DFT results

Co$_{7}$In$_{14}$Zr$_{9}$ (#225), (110) surface plane by r²SCAN → electron work function 3.75 eV
stannite silver zinc tin sulfide by AMSET without the carriers' screening of phonons (r2SCAN's bands fitted to HSE06's, with spin-orbit coupling) → polar optical phonon (POP) fraction of intrinsic electron scattering at 900 K 92 %, AMSET n-type PF_best/PF_worst at 900 K and the optimal doping for the best axis 1.3, AMSET power factor at 900 K and optimal electron doping along the most favourable axis 6.1 μW/(cm K²), AMSET n-type conductivity at 900 K for n = 10¹⁹ cm⁻³ 85 S/cm, electron drift mobility μ computed using AMSET at a carrier density of 10¹⁹ cm⁻³ and 900 K 53 cm² V⁻¹ s⁻¹